Simulation summary

r2SCAN meta-GGA gives ordered Cd0.5Zn0.5S [P3m1] a volume of 22.4 Å³/atom.